Computed values

r2SCAN gives CuAuS4 [P2/c] a Pugh's ductility index (B/G) of 1.74, a vl of 4.09 km/s, a sound velocity vT (shear mode) of 2.33 km/s, an average sound speed v_avg of 2.59 km/s, a θD of 289 K and a minimum lattice thermal conductivity κ_min of 0.68 W/(m K). r2SCAN+U predicts that TbCrO4 (terbium chromate(V)) [#98] has a Pugh's ductility index (B/G) of 2.80, a vl of 6.03 km/s, a sound velocity vT (shear mode) of 2.97 km/s, an average sound speed v_avg of 3.33 km/s, a θD of 419 K and a minimum lattice thermal conductivity κ_min of 1.2 W/(m K).